Ga5BP6 [P3m1] | PBEsol | formation energy: -0.28 eV atom⁻¹
Ga4P2AsSb [R3m] | PW91 (remark: doubtful: it includes the strain energy of another functional's geometry) | formation energy: -0.29 eV atom⁻¹
MoSSe [P3m1] | PBEsol (remark: doubtful: it includes the strain energy of another functional's geometry) | formation energy: -0.83 eV atom⁻¹
Ca3CdCu2O6 [P2/m] | PBE+D3(BJ) (remark: doubtful: it includes the strain energy of another functional's geometry) | formation energy: -1.83 eV atom⁻¹
Ga2InBN4 [P-6m2] | MACE-MPA-0 (machine-learned potential) (remark: doubtful: it includes the strain energy of another functional's geometry) | formation energy: 0.55 eV atom⁻¹
PbMnTi2O6 [P4/mmm] | PBE (remark: doubtful: it includes the strain energy of another functional's geometry) | formation energy: -2.18 eV atom⁻¹
TaNbC2 [P4/mmm] | RPBE | formation energy: -0.65 eV atom⁻¹
TaNb3Co12 [Pmm2] | PBE (remark: doubtful: it includes the strain energy of another functional's geometry) | formation energy: -0.13 eV atom⁻¹
PTO [R3m] | PBEsol | formation energy: -2.40 eV atom⁻¹ [experiment: PbTiO3 (macedonite, P4mm): formation enthalpy = -1198.7 kJ/mol (298.15 K)]
Mn6PbGeC2 [P4/mmm] | LDA (remark: doubtful: it includes the strain energy of another functional's geometry) | formation energy: 0.08 eV atom⁻¹
LiCaP [P-62m] | AM05 | formation energy: -1.01 eV atom⁻¹
WMoSTe3 [P3m1] | r²SCAN (remark: doubtful: it includes the strain energy of another functional's geometry) | formation energy: -0.30 eV atom⁻¹
Mn2FeO3 [P-3m1] | PBE | formation energy: -1.12 eV atom⁻¹
lithium tetraiodoindate [P-3m1] | PBE+D3(BJ) | formation energy: -0.86 eV atom⁻¹
Al3GaS6 [R3] | WC | formation energy: -1.13 eV atom⁻¹
CoPtCu2 [P4mm] | RPBE (remark: doubtful: it includes the strain energy of another functional's geometry) | formation energy: 0.04 eV atom⁻¹